r2SCAN+U and HSE06 predicts that Gd$_{3}$FeO$_{6}$ [Cmc2$_{1}$] has a highest polar LO phonon frequency of 671 1/cm. DFT-r2SCAN predicts that Sr$_{2}$Cu$_{3}$O$_{4}$Br$_{2}$ [I4/mmm] (300 K) has a phonon frequency below which 50% of the heat is carried of 66 1/cm and a phonon frequency below which 90% of the heat is carried of 278 1/cm. DFT-r2SCAN gives LaCuW2O8 [P-1] a strongest infrared line wavenumber of 589 1/cm, an I$_{IR}$ of the strongest band of 1455 km/mol, a total IR intensity of 10594 km/mol and a highest polar LO phonon frequency of 953 1/cm. r2SCAN + SOC predicts that conduction electrons in Ba$_{3}$Mg$_{2}$Sb$_{4}$ [C2/m] (remark: The undoped crystal's own electrons and holes change the coefficient by 10 μV/K or more up to 10²⁰ per cm³ at 300 K, up to 10²⁰ at 600 K and up to 10²⁰ at 900 K, and the second set's often at heavier doping and lower temperature too. Those values hang on the overlap, and on giving electrons and holes the same relaxation time. r2SCAN can close a real gap. HSE06 gives these bands no gap) has a Seebeck coefficient α for a doping density of 1e+18/cm³ at 900 K of -28 μV/K, a Seebeck coefficient α for a doping density of 1e+19/cm³ at 900 K of -30 μV/K, a Seebeck coefficient α for a doping density of 1e+20/cm³ at 900 K of -48 μV/K and a Seebeck coefficient α for a doping density of 1e+21/cm³ at 900 K of -33 μV/K.